DFT results

Rb₂K₂CdP₂ (R-3m), Ba substitutional on Rb (Ba_Rb), on 1 of 8 sublattice sites
functional: hybrid DFT (HSE06)
ΔE_sub: -0.33 eV

RhCo₅Ni (R3m), (11-20) facet, 5.0 Å thick film
functional: DFT (r2SCAN)
electron work function: 4.43 eV